Simulation summary

According to r2SCAN, KBaCa₂Sb₂F (space group I4mm, no. 107) has a magnetic moment per atom of 0.00 μB per atom.
According to r2SCAN, Sr₃O(CO₄) (space group Pnma, no. 62) has a magnetic moment per atom of 0.00 μB per atom.
At the r2SCAN level, ScThN₂ (space group R3̄m, no. 166) shows a magnetic moment per atom of 0.00 μB per atom.
According to r2SCAN, hcp Hf (space group P6₃/mmc, no. 194) has a magnetic moment per atom of 0.00 μB per atom.
At the r2SCAN+rVV10 level, LaHCl (space group R-3m) shows a magnetic moment per atom of 0.00 μB per atom.
According to r2SCAN, LaPtZn (space group Pnma, no. 62) has a magnetic moment per atom of 0.00 μB per atom.
At the rev-vdW-DF2 level, Cs₇BiTe (space group Amm2, no. 38) shows a magnetic moment per atom of 0.00 μB per atom.
At the r2SCAN level, HfCuSiAs (space group P4/nmm, no. 129) shows a magnetic moment per atom of 0.00 μB per atom.
At the r2SCAN level, ScPt2B2C (space group I4/mmm) shows a magnetic moment per atom of 0.00 μB per atom.
At the r2SCAN+rVV10 level, Ba13Pd2Pt5 (space group C2/m) shows a magnetic moment per atom of 0.00 μB per atom.
At the r2SCAN level, KPd2Ag (space group R-3m) shows a magnetic moment per atom of 0.00 μB per atom.
According to r2SCAN+rVV10, MgInIO₆ (space group P4₂nm, no. 102) has a magnetic moment per atom of 0.00 μB per atom.
According to r2SCAN, GaHf₂N₃ (space group P2₁/m, no. 11) has a magnetic moment per atom of 0.00 μB per atom.
At the r2SCAN+rVV10 level, Ta₂NbCl₇ (space group I4/m, no. 87) shows a magnetic moment per atom of 0.00 μB per atom.
At the r2SCAN+rVV10 level, ordered CsTe₀.₅S₁.₅ (space group Pnma, no. 62) shows a magnetic moment per atom of 0.00 μB per atom.
According to r2SCAN, La₂HfSe₅ (space group Pnma, no. 62) has a magnetic moment per atom of 0.00 μB per atom.
At the r2SCAN level, ZnSnF₄ (space group P2₁3, no. 198) shows a magnetic moment per atom of 0.00 μB per atom.
According to r2SCAN, YGaGeO₅ (space group Pbam, no. 55) has a magnetic moment per atom of 0.00 μB per atom.
At the r2SCAN level, Zr2ON2 (space group Ibca) shows a magnetic moment per atom of 0.00 μB per atom.
According to r2SCAN, YNi₄Ga₂ (space group P4₂/mnm, no. 136) has a magnetic moment per atom of 0.00 μB per atom.
According to r2SCAN+rVV10, TlAlF₆ (space group P2₁/c, no. 14) has a magnetic moment per atom of 0.00 μB per atom.
According to r2SCAN+rVV10, SnRu₂Mo₄Se₈ (space group P1̄, no. 2) has a magnetic moment per atom of 0.00 μB per atom.
According to r2SCAN, RbIr₂As₂ (space group I4/mmm, no. 139) has a magnetic moment per atom of 0.00 μB per atom.
At the r2SCAN+rVV10 level, Al4As2Se3 (space group Imm2) shows a magnetic moment per atom of 0.00 μB per atom.
At the r2SCAN level, Ba₂BiMgO₆ (space group Fm3̄m, no. 225) shows a magnetic moment per atom of 0.10 μB per atom.
At the r2SCAN level, Mg2HfCo4B4 (space group I4/mmm) shows a magnetic moment per atom of 0.00 μB per atom.
According to r2SCAN, Ni7B3 (space group P63mc) has a magnetic moment per atom of 0.00 μB per atom.
At the r2SCAN level, LaRuSi (space group P4/nmm, no. 129) shows a magnetic moment per atom of 0.00 μB per atom.
According to r2SCAN+rVV10, LaScSb (space group P4/nmm) has a magnetic moment per atom of 0.03 μB per atom.
According to optB86b-vdW, ZrTeSe₄ (space group Cmc2₁, no. 36) has a magnetic moment per atom of 0.00 μB per atom.
According to r2SCAN, half-Heusler NbRuSb (space group F4̄3m, no. 216) has a magnetic moment per atom of 0.00 μB per atom.
At the PBE level, C15 ZrMo2 (space group Fd-3m) shows a magnetic moment per atom of 0.00 μB per atom.